In$_2$GaP$_3$ in I$\bar{4}$m2, #119
functional: r2SCAN
lowest optical phonon frequency at Γ (imaginary shown as negative): 66.93 cm^-1

Mg$_2$PdZn in P4/mmm, #123, +1% uniaxial strain along [001]
functional: revPBE
lowest optical phonon frequency at Γ (imaginary shown as negative): 93.92 cm^-1

aluminum orthotantalate (AlTaO$_4$) in Cmmm, #65, +2% biaxial strain in the (100) plane
functional: PBE
remark: doubtful
lowest optical phonon frequency at Γ (imaginary shown as negative): -53.35 cm^-1

GaBNP in P3m1, #156, at 5 GPa
functional: PBE
lowest optical phonon frequency at Γ (imaginary shown as negative): 156.7 cm^-1

Hf2GeSiO8 in Cmm2
functional: PET-OMat-S (machine-learned potential)
lowest optical phonon frequency at Γ (imaginary shown as negative): 76.81 cm^-1

Sn3SiC4 in P-43m, +1.2% biaxial strain in the (001) plane
functional: PBE
lowest optical phonon frequency at Γ (imaginary shown as negative): 137.4 cm^-1
mean high-frequency relative permittivity: 9.664
n$_{avg}$ (long-wavelength limit, mean over directions): 3.109

ordered AlAs$_{0.75}$Sb$_{0.25}$ in Cm, #8, +1.5% biaxial strain in the (010) plane
functional: PBEsol
lowest optical phonon frequency at Γ (imaginary shown as negative): 59.30 cm^-1

TaMoSe$_4$, 2D sheet, +3% uniaxial strain in its plane, at right angles to a shortest lattice vector, other dimensions held
functional: PET-MAD-S 1.6 (machine-learned potential)
lowest optical phonon frequency at Γ (imaginary shown as negative): 91.38 cm^-1

elemental phosphorus (P), 2D sheet, -0.8% biaxial strain in its plane
functional: SevenNet-l3i5 (machine-learned potential)
lowest optical phonon frequency at Γ (imaginary shown as negative): 139.4 cm^-1

ordered Sn$_{0.5}$Ge$_{0.5}$O$_2$ in Cmmm, #65, +1.5% shear strain between [010] and [001]
functional: PBE
lowest optical phonon frequency at Γ (imaginary shown as negative): 120.4 cm^-1

CuPt-ordered In$_{0.5}$Ga$_{0.5}$P in R3m, #160
functional: MACE-MPA-0 (machine-learned potential)
lowest optical phonon frequency at Γ (imaginary shown as negative): 67.76 cm^-1

NbTaC2 in P4/mmm
functional: PBE
lowest optical phonon frequency at Γ (imaginary shown as negative): 176.3 cm^-1

SrGaGeH in P3m1, #156, -1% biaxial strain in the (10-10) plane
functional: r2SCAN
lowest optical phonon frequency at Γ (imaginary shown as negative): 118.4 cm^-1

ordered Cd$_{0.5}$Hg$_{0.25}$Zn$_{0.25}$Se in Cm, #8
functional: PET-OMat-S (machine-learned potential)
lowest optical phonon frequency at Γ (imaginary shown as negative): 26.03 cm^-1

Rh$_2$Ni$_3$Al$_{10}$ in P4/mmm, #123, +4.5% biaxial strain in the (001) plane
functional: PBEsol
lowest optical phonon frequency at Γ (imaginary shown as negative): 56.42 cm^-1

InBN$_2$ in R3m, #160
functional: PET-MAD-S 1.6 (machine-learned potential)
lowest optical phonon frequency at Γ (imaginary shown as negative): 163.0 cm^-1

MgZrO3 in Amm2
functional: SevenNet-l3i5 (machine-learned potential)
lowest optical phonon frequency at Γ (imaginary shown as negative): -137.6 cm^-1

BaSrAl2As2 in Pm
functional: MACE-MPA-0 (machine-learned potential)
lowest optical phonon frequency at Γ (imaginary shown as negative): 66.14 cm^-1

RuNi$_2$Ga in Fm$\bar{3}$m, #225
functional: PET-OMat-S (machine-learned potential)
lowest optical phonon frequency at Γ (imaginary shown as negative): 137.5 cm^-1

GaAlSe$_3$ in Cm, #8
functional: MACE-MPA-0 (machine-learned potential)
lowest optical phonon frequency at Γ (imaginary shown as negative): 48.96 cm^-1

HgCd$_2$SeTe$_2$ in I$\bar{4}$m2, #119, on the lattice of HgZn2SeTe2
functional: PBEsol+D3(BJ)
lowest optical phonon frequency at Γ (imaginary shown as negative): -27.37 cm^-1

ordered Ta$_{0.75}$Nb$_{0.25}$C in Cmmm, #65
functional: MACE-MPA-0 (machine-learned potential)
lowest optical phonon frequency at Γ (imaginary shown as negative): 84.42 cm^-1

Ba$_2$AgSb in Fm$\bar{3}$m, #225
functional: PBE
lowest optical phonon frequency at Γ (imaginary shown as negative): 55.10 cm^-1

R8 Si in R-3, -0.5% uniaxial strain along [0001]
functional: PET-OMAD-S (machine-learned potential)
lowest optical phonon frequency at Γ (imaginary shown as negative): 95.39 cm^-1